Calculated properties

gas-phase dissociative ionization e⁻ + Hf(NMe2)2(OMe) → Hf(NMe2)(OMe) + NMe2⁺ + 2 e⁻ by ωB97M-V//ωB97X-D3(BJ) (remark: not checked against measurements; a ground state's spin is unsure; the ion is taken intact, though it has a lower isomer) => thermochemical threshold energy at 0 K 12.45 eV
gas-phase dissociative ionization e⁻ + Si(iBu)F3 → Si(iBu)F2⁺ + F + 2 e⁻ by ωB97M-V//ωB97X-D3(BJ) (remark: not checked against measurements) => thermochemical threshold energy at 0 K 13.97 eV
gas-phase DI process e⁻ + Ru(PF3)3 → 2e⁻ + Ru(PF3)2⁺ + PF3 by B2GP-PLYP-D3(BJ)//ωB97X-D3(BJ) (remark: not checked against measurements; a ground state's spin is unsure) => thermochemical threshold energy at 0 K 9.26 eV
the gas-phase ion-pair formation e⁻ + EtCOOH → CH2C(O)OH⁻ + CH3⁺ + e⁻, parent molecule: propionic acid by CCSD(T)//ωB97X-D3(BJ) (remark: not checked against measurements) => thermochemical threshold energy at 0 K 11.72 eV
gas-phase dissociative ionization e⁻ + BEt3 → BEt2 + C2H5⁺ + 2 e⁻ by PBE0-D3(BJ)//ωB97X-D3(BJ) (remark: not checked against measurements) => thermochemical threshold energy at 0 K 12.25 eV
the gas-phase ion-pair formation e⁻ + Si(OMe)3(OiPr) → Si(OMe)3⁻ + OiPr⁺ (rearranged) + e⁻ by r2SCAN-D4//ωB97X-D3(BJ) (remark: not checked against measurements) => thermochemical threshold energy at 0 K 9.52 eV
gas-phase ion-pair formation e⁻ + SiF4(NMe3) → SiF3(NMe3)⁺ + F⁻ + e⁻ by r2SCAN-D4//ωB97X-D3(BJ) (remark: not checked against measurements) => thermochemical threshold energy at 0 K 8.35 eV
electron-induced heterolytic cleavage of gas-phase MnBr into the Mn cation and the Br anion by PBE0-D3(BJ)//ωB97X-D3(BJ) (remark: not checked against measurements) => thermochemical threshold energy at 0 K 7.05 eV